[r2SCAN+rVV10 on rescaled rev-vdW-DF2 geometries] Hf in place of one Ni atom 5.2 Å below the ferromagnetic Ni(100) surface (remark: the same calculation in rev-vdW-DF2 missed its lab check on pure metals): incorporation energy of Hf in place of Ni with respect to crystalline Hf and ferromagnetic crystalline Ni = -0.88 eV
[RPBE on rescaled rev-vdW-DF2 geometries] Sb_Ti in TiSi2(131) (C54 phase, Si/Ti termination, site depth 0.6 Å), lattice parameters a < b < c, Sb moves off the lattice site on relaxation (remark: the same calculation in rev-vdW-DF2 missed its lab check on pure metals): formation energy of substitutional Sb at the Ti site relative to SbH3(g) − 3/2 H2(g) and Ti(s) = 1.03 eV, energy change on moving the impurity to this site from an equivalent site 4.6 Å below the surface = -2.44 eV
[RPBE on r2SCAN geometries] Nb on Ru's site in amorphous Ru50Zr50, mean over sites (remark: not checked against measurements; a learned potential made the glass): substitutional energy with respect to bulk niobium and bulk ruthenium = 0.99 eV
[r2SCAN+rVV10 on rescaled rev-vdW-DF2 geometries] substitutional Ti at the Zr site 4.3 Å below the Si-terminated ZrSi2(021) surface, axis convention c < a < b (remark: the same calculation in rev-vdW-DF2 missed its lab check on pure metals): substitutional energy of Ti at the Zr site (μ_Ti and μ_Zr from the pure solids) = 0.66 eV, energy change on moving the impurity to this site from an equivalent site 4.6 Å below the surface = 0.07 eV
[PBEsol on r2SCAN geometries] amorphous Ru50Ta50 with one Ta atom replaced by P, sample mean, one value per site (remark: not checked against measurements; a learned potential made the glass; only 2 sites gave a value): substitutional energy with respect to bulk phosphorus and bulk tantalum = -0.17 eV
[PBEsol on r2SCAN geometries] amorphous TiSi with one Ti atom replaced by Li, sample mean, one value per site (remark: not checked against measurements; a learned potential made the glass): substitutional energy with respect to bulk lithium and bulk titanium = 1.16 eV
[r2SCAN+rVV10 on rescaled rev-vdW-DF2 geometries] Pd in place of one Rh atom 4.5 Å below the stepped Rh(211) surface (remark: the same calculation in rev-vdW-DF2 missed its lab check on pure metals; the slab may have a lower magnetic state): substitutional energy of Pd at the Rh site (μ_Pd and μ_Rh from the pure solids) = 0.32 eV
[RPBE on rescaled rev-vdW-DF2 geometries] substitutional Pd at a top-layer Si site of the Si-terminated NiSi2(111) surface (remark: the same calculation in rev-vdW-DF2 missed its lab check on pure metals): substitutional energy of Pd at the Si site (μ_Pd and μ_Si from the pure solids) = 0.35 eV, energy change on moving the impurity to this site from an equivalent site 4.6 Å below the surface = 0.88 eV
[BEEF-vdW on rescaled rev-vdW-DF2 geometries] substitutional Rh at a lattice site 2.2 Å below the stepped Ir(211) surface (remark: the same calculation in rev-vdW-DF2 missed its lab check on pure metals): substitutional energy of Rh at the Ir site (μ_Rh and μ_Ir from the pure solids) = -0.11 eV, energy change on moving the impurity to this site from an equivalent site 4.6 Å below the surface = -0.06 eV
[PBEsol on r2SCAN geometries] La on Mo's site in amorphous Mo2C, mean over sites (remark: not checked against measurements; a learned potential made the glass): substitutional energy with respect to bulk lanthanum and bulk molybdenum = 2.29 eV
[BEEF-vdW on rescaled rev-vdW-DF2 geometries] Nb in place of one Ir atom 0.6 Å below the Si-terminated IrSi(011) surface, axes b < a < c (remark: the same calculation in rev-vdW-DF2 missed its lab check on pure metals): substitutional energy of Nb at the Ir site (μ_Nb and μ_Ir from the pure solids) = 1.17 eV, energy change on moving the impurity to this site from an equivalent site 3.5 Å below the surface = 0.37 eV
[RPBE on r2SCAN geometries] amorphous NbN with one Nb atom replaced by Au, sample mean, one value per site (remark: not checked against measurements; a learned potential made the glass): substitutional energy with respect to bulk gold and bulk niobium = 2.91 eV
[PBEsol on r2SCAN geometries] amorphous W2C with one W atom replaced by Pt, sample mean, one value per site (remark: not checked against measurements; a learned potential made the glass): substitutional energy with respect to bulk platinum and bulk tungsten = 0.47 eV
[rev-vdW-DF2] Mo in place of one Ni atom 1.4 Å below the Al-terminated NiAl(100) surface (remark: this method missed its lab check on pure metals; the clean slab may be magnetic): incorporation energy of Mo in place of Ni with respect to crystalline Mo and ferromagnetic crystalline Ni = 1.17 eV
[rev-vdW-DF2] Pd substituting for one Cu atom in the first layer of the Cu(100) surface (remark: this method missed its lab check on pure metals): substitutional energy of Pd at the Cu site (μ_Pd and μ_Cu from the pure solids) = -0.37 eV, energy change on moving the impurity to this site from an equivalent site 5.4 Å below the surface = 0.03 eV
[rev-vdW-DF2] one magnesium atom incorporated on the titanium sublattice of Ti5Si3 at 3.8 Å below the Si/Ti-terminated (0001) face (remark: this method missed its lab check on pure metals): substitutional energy of Mg at the Ti site (μ_Mg and μ_Ti from the pure solids) = 1.60 eV